Computed values

PBEsol on HSE06 geometries run on zinc-blende Si₀.₅Ge₀.₅, substitutional Co on the Si site, an ordered alloy, charge -2, spin 3/2, about Td symmetry, nucleus: Co with 4 Ge at 2.36 Å, part of the defect and with the most spin (remark: transition-metal guests' couplings missed their lab check; the orbital term is left out, and may be large) finished: A_iso(⁵⁹Co) = -30.6 MHz, anisotropic ⁵⁹Co hyperfine parameter b (A∥ = a + 2b) = 0.00 MHz